At the r2SCAN-L level, WMoO4 [Cmmm] (-2.25% uniaxial strain along [001], other dimensions held) shows a theoretical E_g of 0.00 eV.

At the PBEsol level, CaAuInGa [C2/m] (at 3 GPa) shows a theoretical E_g of 0.00 eV.